r2SCAN meta-GGA run on CdZn7Se2Te6 (Pmm2), -1.6% biaxial strain parallel to (010) finished: volume = 27.3 Å³/atom
r2SCAN meta-GGA run on L12 Ni3Co (Pm-3m), +0.8% biaxial strain parallel to (001) (remark: doubtful: the cells may be in different spin or electronic states, so their differences needn't come from the stated change) finished: volume = 10.6 Å³/atom